First-principles data

With r2SCAN+rVV10, we obtain for the (100) surface plane of monoclinic In₄SbAsP₂ (space group Pc) a surface energy of 0.64 J/m2.
Calculations on cubic actinium phosphide (AcP) (space group Fm-3m) with DFT-r2SCAN yield a formation energy of -1.75 eV/atom.